Within r2SCAN ΔSCF on r2SCAN+rVV10 geometries, a surface O atom (bonded to H and Ga; accepting an H bond from N, donating an H bond to O; level with the adsorbate-free surface's top heavy atom) beside reacted SiMe3(NMe2) (turned into C5H16NSi (with H from the slab, with no bond to the surface)) on GaN(0001), with OH on three in four of the top Ga atoms and H2O on the rest (coverage 0.95 per nm²) (remark: its lab check passed, but had no case like this; the slab has an unscreened polarization field; the surface is metastable, as it has a lower form; the slab's own field lowers the top's lines by roughly 0.2 eV against the substrate's; other products may be lower) is found to have a core-level O 1s binding energy (from the vacuum level of the adsorbate-free surface, calibrated to one measured line) of 535.97 eV.
Aluminum-site magnesium adjacent to aluminum-site magnesium in aluminum nitride (AlN) (charge 0, spin 1, about Cs symmetry, nucleus: Al with 4 N at 1.87 to 1.91 Å, 2.93 Å from the atom with the most spin) was studied in PBEsol on HSE06 geometries, where its quadrupole coupling eQVzz/h of ²⁷Al equals 4.29 MHz and its net spin on the atom (in its Voronoi cell) equals 0.001 electrons.
Within r2SCAN+rVV10, the band of the C-H stretch of CH2 bonded to C and N (the lower in wavenumber of 2 such; 3 modes per cell) at the reacting site after the step N-H* + Hf(NEtMe)4 → N-Hf(NEtMe)3* + HNEtMe on (NH2 + H)/Si(100)-(2×1) with one pair on every dimer and all pairs oriented alike along the row (cell covering 1.2 square nanometres) (remark: the product may have lower forms) is found to have a mean length of the stretching bonds of 1.106 Å and a Cartesian force constant between the bond's two atoms (along the bond) of 26.0 eV/Å².
Within RPBE ΔSCF on r2SCAN+rVV10 geometries, a C atom (in C5H5; bonded to H and 2 C, and to Pt of the surface; one of 3 alike) of the adsorbed product of the step RuCp2 → Ru(C5H5)* + C5H5* on Pt(111), with a quarter layer of O in fcc hollows (2×2) (coverage 0.94 per nm²) (remark: its lab check passed, but had no case like this; the program warned about the relaxation's electronic state; the product may have lower forms) is found to have a core-level C 1s binding energy (from the Fermi level, calibrated to one measured line) of 283.79 eV.
Oxygen-site sulfur adjacent to hafnium-site strontium in monoclinic hafnium oxide (charge +1, spin 1/2, on the O site with 3 Hf at a mean 2.08 Å, about C1 symmetry, nucleus: Hf with 6 O at 2.02 to 2.21 Å and 1 S at 2.49 Å, 2.49 Å from the atom with the most spin) was studied in HSE06 (remark: this charge is never the stable one; the isotropic part lacks core polarization), where its principal ¹⁷⁷Hf hyperfine value (smallest in size) equals -10.2 MHz, its principal ¹⁷⁷Hf hyperfine value (middle in size) equals -11.8 MHz and its principal ¹⁷⁷Hf hyperfine value (largest in size) equals -13.4 MHz.
Co on Hf's site in free-standing monolayer 1T-HfSe2 was studied in r2SCAN+rVV10, where its most stable charge with Fermi level in mid gap equals -1 e.
Mn on B's site in BN in F-43m (net spin 1 μB at charge +1 and 2 μB at charge 0, in a metastable form at charge 0) was studied in HISS (remark: a lower electronic state was found; such values missed their lab check), where its emission width at 0 K (electron capture at charge +1) equals 0.54 eV and its emission width at 0 K (hole capture at charge 0) equals 0.56 eV.
Oxygen-site fluorine in monoclinic zirconia (orientation average for 1×10²⁰ defects per cm³ of charge +1 on 3-coordinated O sites, excluding phonon scattering by free carriers) was studied in HSE06 (partly with r2SCAN force constants) + T-matrix and Boltzmann transport (remark: the same calculation in r2SCAN missed its lab check on dopants that give free carriers; the defect's scattering is probably a little low; the host's anharmonic force constants fit less well than usual), where its reduction of the lattice thermal conductivity at 300 K equals 3.4 % and its added thermal resistivity at 300 K equals 3.3 m K/kW.
An ordered alloy with Li on 1 of 16 Mo sites in Mo in Im-3m (neutral Mo15Li cell of symmetry Pm-3m, in tension along [100], other stresses relaxed) was studied in r2SCAN (remark: not checked against measurements; earlier instabilities weren't tested), where its ideal tensile strength (first peak of the true stress) equals 27.2 GPa, its engineering tensile strain at the peak stress equals 13.9 % and its change in the ideal tensile strength from the pure host's equals -13.9 %.
Within LAK on r2SCAN+rVV10 geometries, substitutionally Nb-doped HfS2 (P-3m1, 11.1% of Hf sites, 1.7×10²¹ cm⁻³) (ordered uncharged dopants in a bulk layered crystal, r2SCAN+rVV10-optimized lattice of the undoped material, spin-orbit effects ignored) (remark: not checked against measurements; its carriers are neither clearly free nor bound) is found to have a theoretical mean energy of the second-lowest majority-spin Nb d level in the gap (above the valence band edge) of 1.48 eV, a theoretical bottom of the second-lowest majority-spin Nb d level in the gap (above the valence band edge) of 1.25 eV, a theoretical top of the second-lowest majority-spin Nb d level in the gap (above the valence band edge) of 1.54 eV, a filling of the second-lowest majority-spin Nb d level in the gap of 0.0 % and a share on Nb of the second-lowest majority-spin Nb d level in the gap of 60 %.
the aqueous Zr(OH)3-OZr(OH)3 + F⁻ reaction (Zr–O cleavage, ZrO2 cluster model) (4 additional explicit waters, etchant concentration 1 mol/L, via initial coordination of the entering group to the metal) was studied in ωB97M-V/SMD//B3LYP-D4 (remark: this method missed its lab check; the metal has fewer neighbors than in many solids, so may react far more easily than its film; the metal may hold too few waters; ωB97M-V's barriers on metals are below measured ones; forms with a further bridge, which can be much lower, were left out), where its Gibbs energy barrier at 25 °C (largest rise from the reactants or any minimum reached first) equals 52.1 kJ/mol and its log10 of the Eyring rate per bond in s⁻¹ (25 °C, 1 mol/L of etchant) equals 3.7.
A C atom (in C5H5Ru; bonded to H, 2 C and Ru; one of 5 alike) of the adsorbed product of the step RuCp2 → Ru(C5H5)* + C5H5* on bare Al(111) (coverage 0.91 per nm²) was studied in r2SCAN+rVV10 (remark: the product may have lower forms), where its bond length C-H equals 1.08 Å, its shortest bond length C-C equals 1.42 Å, its longest bond length C-C equals 1.43 Å, its bond length C-Ru equals 2.26 Å and its height above the adsorbate-free surface's top heavy atom equals 3.4 Å.